Calculated properties

NaInPu2Cl8 (P2/m) by r²SCAN+rVV10 shifted to the HSE06 gap => refractive index at long wavelengths 1.80, electronic permittivity 3.25, refractive index at 589 nm 1.85, birefringence at long wavelengths 0.070, birefringence at 589 nm 0.067, onset of direct absorption at 1 per μm 2.72 eV